Calculated properties

rhombohedral bismuth(III) selenide (R-3c, no. 167) / r2SCAN+rVV10 / density: 7.03 g/cm³ / cohesive energy: 3.00 eV/atom; vs measured: Bi2Se3 (R-3m): density = 7500 kg/m³, or 7.5 g/cm³, cohesive energy = 2.62 eV per atom (heats of formation)
monoclinic MnSn(PO4)2 (P21/m, no. 11) / r2SCAN+U / density: 4.07 g/cm³ / energy above competing phases: 32 meV/atom
trigonal Mn2WO7 (P3c1, no. 158) / r2SCAN+U+rVV10 / density: 6.73 g/cm³ / energy above competing phases: 58 meV/atom
Sc5MgSi (C2/m) / r2SCAN meta-GGA / density: 2.88 g/cm³ / cohesive energy: 4.06 eV/atom / states at Fermi level: 0.76 per eV per atom